Simulation summary

Crystal & Symmetry & Method & Result \\
\hline
CaPtIn$_6$ & P4/mmm & DFT-r2SCAN & Fermi-level density of states g(E$_F$) in the presence of SOC 0.29 per eV per atom \\
Ti$_3$ZnIn & C2/m & DFT-r2SCAN & elastic shear modulus 36.3 GPa; elastic modulus 97.3 GPa; Poisson's ratio 0.34; crystal density 6.17 g/cm3; bulk modulus of elasticity 101 GPa; universal anisotropic index 13 \\
UCu$_4$Ag & F-43m & DFT-r2SCAN & U 6d orbital occupancy per atom 3.4; centroid of the occupied U 6d PDOS (E$_F$ = 0) -3.10 eV; U 5f orbital occupancy per atom 3.0; centroid of the occupied U 5f PDOS (E$_F$ = 0) -0.64 eV; Cu 3d orbital occupancy per atom 9.7; centroid of the occupied Cu 3d PDOS (E$_F$ = 0) -3.31 eV \\
ZnSeO$_4$ (zinc selenate) & Pmn2$_1$ & DFT-HSE06 & calculated smallest valence-to-conduction band separation at the same k-point 4.62 eV; calculated band gap with SOC 4.53 eV \\